Calculated properties

| Formula | Space group | Case | Method | Remark | Minimum anti-site pair energy [eV] |
|---|---|---|---|---|---|
| MnNi5 | Cmmm | - | DFT (r2SCAN) | - | 0.54 |
| monoclinic AgGe₂As₃ | Cc | - | DFT (r2SCAN) | - | 0.77 |
| orthorhombic RuSi₂ | Cmce | elements: metals | DFT (r2SCAN) | - | 2.90 |
| monoclinic Y₃NTe₃ | P2₁/c | elements: metals | r2SCANh | another defect is cheaper | 5.79 |
| CdAsP | Pna21 | elements: metals | DFT (r2SCAN) | - | 2.05 |
| HoBiS3 | Pnma | elements: metals | r2SCAN+rVV10 | - | -0.19 |
| pilsenite (Bi₄Te₃) | R3̄m | elements: metals | DFT (r2SCAN) | - | 0.07 |
| cubic NaPm₃Se₄ | Pm3̄m | - | r2SCAN+rVV10 | - | 0.31 |
| Y4MgGa12 | Im-3m | - | DFT (r2SCAN) | - | 0.76 |
| tetragonal Cu₃AsTe₄ | I4̄2m | - | DFT (r2SCAN) | - | 0.97 |
| monoclinic Ag₃BiTe₄ | C2/m | - | r2SCAN+rVV10 | - | 0.33 |
| AgMg2GaTe4 | I-42m | - | DFT (r2SCAN) | - | 0.29 |
| KCdSb | P63/mmc | - | r2SCAN+rVV10 | - | 1.86 |
| AgMg2GaS4 | Pmn21 | elements: metals | r2SCAN+rVV10 | - | 0.43 |
| tetragonal Y₅Ga₂Sb | I4/mcm | - | DFT (r2SCAN) | - | 0.42 |
| Bi3AsSe3 | P21/m | - | DFT (r2SCAN) | - | 0.92 |